| Formula | Symmetry | System | Theory | Remark | Formation energy [eV/atom] |
|---|---|---|---|---|---|
| monoclinic ordered GeS0.5Se1.5 | Pm, No. 6 | - | DFT-LDA | doubtful: it includes the strain energy of another functional's geometry | -0.19 |
| Be3Cd3SeTe5 | P3m1 | - | MACE-MPA-0 (machine-learned potential) | - | -0.39 |
| TaMoPt8 | Cmmm | - | HSE06 hybrid DFT | - | -0.36 |
| orthorhombic WCuAl | Imma, No. 74 | - | r2SCAN meta-GGA | - | -0.12 |
| orthorhombic FeAlSi2 | Cmcm, No. 63 | - | PET-OMat-S (machine-learned potential) | - | -0.30 |
| rhombohedral Sc2S2Se | R3m, No. 160 | - | r2SCAN+D3(BJ) | - | -2.11 |
| chalcopyrite CuGaS2 | I-42d | - | r2SCAN meta-GGA | - | -0.72 |
| Co2NiPt2 | R3m | - | DFT-LDA | doubtful: it includes the strain energy of another functional's geometry | 0.18 |
| Ga2TeSe | Ima2 | - | TM | doubtful: it includes the strain energy of another functional's geometry | -0.32 |
| cubic Ba2BiPO6 | Fm-3m, No. 225 | - | HSE06 hybrid DFT | - | -2.20 |
| SrBi2O6 | P-31m | - | GGA-PBEsol | - | -1.46 |
| trigonal Hf2NbTe6 | P-31c, No. 163 | - | rev-vdW-DF2 | - | -0.66 |
| CuCdGaS3 | Cc | P1 order with 71% unlike pairs | SevenNet-0 (machine-learned potential) | - | -0.58 |
| orthorhombic TbCuC2 | Amm2, No. 38 | - | MS-B86bl | doubtful: it includes the strain energy of another functional's geometry | -0.03 |
| tetragonal UMn2Sn2 | I4/mmm, No. 139 | - | MS0 | not the ground state; doubtful: it includes the strain energy of another functional's geometry | 0.24 |
| Sr2CrO3H | Immm | - | GGA-PBEsol | not the ground state | -2.17 |